When C13H12Br2N2OZn in P-1 is calculated with r2SCAN+rVV10, the first-neighbor distance r(H–C) is 1.08 angstrom, the first-neighbor distance r(N–C) is 1.30 angstrom, the first-neighbor distance r(N–O) is 1.30 angstrom, the nearest-neighbour C–C distance is 1.39 angstrom, the first-neighbor distance r(Zn–O) is 2.00 angstrom and the first-neighbor distance r(Zn–Br) is 2.32 angstrom. We ran r2SCAN+rVV10 on Ba2GeSe in Cmcm and found that its nearest-neighbour Ge–Ge distance is 2.71 angstrom and its first-neighbor distance r(Ba–Se) is 3.25 angstrom. When Ca3Cu8Ga in R3m is calculated with r²SCAN, the nearest-neighbour Cu–Cu distance is 2.52 angstrom, the first-neighbor distance r(Cu–Ga) is 2.86 angstrom and the first-neighbor distance r(Ca–Cu) is 2.87 angstrom. When Hf3Te4 in C2/m is calculated with r2SCAN+rVV10, the first-neighbor distance r(Hf–Te) is 2.84 angstrom. We ran r²SCAN on NiRhGe2 in Pmc2_1 and found that its first-neighbor distance r(Ni–Ge) is 2.37 angstrom and its first-neighbor distance r(Rh–Ge) is 2.41 angstrom. When KScBr4 in C2/c is calculated with r2SCAN+rVV10, the first-neighbor distance r(Sc–Br) is 2.53 angstrom and the first-neighbor distance r(K–Br) is 3.16 angstrom. When CaIrAl5 in P4/mmm is calculated with r²SCAN, the first-neighbor distance r(Ir–Al) is 2.53 angstrom, the nearest-neighbour Al–Al distance is 2.67 angstrom and the first-neighbor distance r(Ca–Al) is 3.00 angstrom. When Rb3MnSc2Se6 in C2/m is calculated with r2SCAN+rVV10, the first-neighbor distance r(Mn–Se) is 2.57 angstrom, the first-neighbor distance r(Sc–Se) is 2.68 angstrom and the first-neighbor distance r(Rb–Se) is 3.32 angstrom. We ran r²SCAN on Co3Pd3Pt2 in Cmmm and found that its first-neighbor distance r(Co–Pd) is 2.60 angstrom and its first-neighbor distance r(Co–Pt) is 2.66 angstrom. We ran r²SCAN on Ti2VIr in Fm-3m and found that its first-neighbor distance r(Ti–Ir) is 2.69 angstrom and its first-neighbor distance r(Ti–V) is 2.69 angstrom. We ran r2SCAN+rVV10 on Rb4GaBr5 in I4 and found that its first-neighbor distance r(Ga–Br) is 2.72 angstrom and its first-neighbor distance r(Rb–Br) is 3.38 angstrom. We ran r²SCAN on LuZrSb in I4/mmm and found that its nearest-neighbour Zr–Zr distance is 3.00 angstrom and its first-neighbor distance r(Lu–Sb) is 3.06 angstrom. We ran r2SCAN+U on Ni3Fe2Ti(PO4)6 in R3 and found that its first-neighbor distance r(P–O) is 1.50 angstrom, its first-neighbor distance r(Ti–O) is 1.85 angstrom, its first-neighbor distance r(Ni–O) is 1.94 angstrom and its first-neighbor distance r(Fe–O) is 2.02 angstrom. When La3Ir3Ga8 in Immm is calculated with r²SCAN, the first-neighbor distance r(Ir–Ga) is 2.56 angstrom, the first-neighbor distance r(La–Ir) is 3.06 angstrom and the first-neighbor distance r(La–Ga) is 3.13 angstrom. When ScMgSi in Pnma is calculated with r²SCAN, the first-neighbor distance r(Mg–Si) is 2.66 angstrom and the first-neighbor distance r(Sc–Si) is 2.82 angstrom. We ran r²SCAN on Ca2In2Ga in C2/m and found that its first-neighbor distance r(In–Ga) is 2.76 angstrom, its first-neighbor distance r(Ca–In) is 3.24 angstrom and its first-neighbor distance r(Ca–Ga) is 3.26 angstrom.